Computed values

* orthorhombic PbCuO2 (Imma, #74): DFT (r2SCAN) bulk modulus 96 GPa
* MnWO4 (I41md): r²SCAN+U net magnetic moment 0.00 μB per atom